Calculations on hcp Ru Σ7 (21-30)[0001] symmetrical tilt grain boundary with Mg impurity (Ru-site substitution, d = 0.8 Å from the GB plane, GB area per solute 0.61 nm²) with DFT-r2SCAN (remark: this method missed its lab check) yield a segregation energy from a substitutional site in bulk Ru (negative if bound) of -0.50 eV.